Simulation summary

When the (100) face of BaAg2Ge2 in I4/mmm (4.6 Å thick) is calculated with PET-OMat-S (machine-learned potential), the surface energy is 0.65 J/m2.

We ran SevenNet-0 (machine-learned potential) on the (10-10) face of CoPt2Ni3 in P-3m1 (6.8 Å thick) and found that its surface energy is 1.73 J/m2.

We ran r2SCAN+D4+SOC on the (100) face of Mg2InBi in Pmmn (10.6 Å thick) (remark: doubtful: the cells may differ in a second way, such as a distortion that only some of them made, so their differences needn't come from the stated change) and found that its surface energy is 0.35 J/m2.

We ran rev-vdW-DF2 on the (110) face of GeSiC in I41md (7.1 Å thick) (remark: doubtful: it includes the strain energy of another functional's geometry) and found that its surface energy is 1.34 J/m2.

When the (110) face of NaCdAs in F-43m (18.4 Å thick) is calculated with r2SCAN+rVV10, the surface energy is 0.52 J/m2.

We ran LDA on the (11-20) face of CoNi in P-6m2 (7.4 Å thick) (remark: doubtful: it includes the strain energy of another functional's geometry) and found that its surface energy is 3.13 J/m2.

When the (11-20) face of SrPtWO6 in P312 (10.5 Å thick) is calculated with PBEsol (remark: doubtful: a missing or small moment may come from starting with too little spin, or none), the surface energy is 1.04 J/m2.

We ran MACE-MPA-0 (machine-learned potential) on the (110) face of MgYPdAg in F-43m (12.0 Å thick) and found that its surface energy is 0.81 J/m2.

When the (110) face of Y5Te in P4/mmm (13.4 Å thick) is calculated with PBEsol, the surface energy is 0.91 J/m2.

When the (10-10) face of CsKNa2Te2 in P-3m1 (13.9 Å thick) is calculated with HSE06, the surface energy is 0.47 J/m2.

We ran HSE06 on the (001) face of HfTa4C5 in I4/m (8.9 Å thick) (remark: doubtful: it includes the strain energy of another functional's geometry) and found that its surface energy is 1.71 J/m2.

We ran HSE06 on the (100) face of ZnSeF in C2 (6.8 Å thick) and found that its surface energy is 0.15 J/m2.

When the (110) surface of Nb3Ir4Zn in P4/mmm (10.1 Å film) is calculated with PBEsol, the surface energy is 2.80 J/m2.

When the (10-10) face of Sc6PtSe2 in P-62m (6.5 Å thick) is calculated with r2SCAN+SOC (remark: doubtful: it includes the strain energy of another functional's geometry), the surface energy is 0.74 J/m2.

When the (100) surface of PrRu2P2 in I4/mmm (6.0 Å film) is calculated with PBEsol, the surface energy is 2.03 J/m2.

When the (010) surface of Sc2Mn2Ga2C in C2/m (8.2 Å film) is calculated with PBEsol, the surface energy is 2.13 J/m2.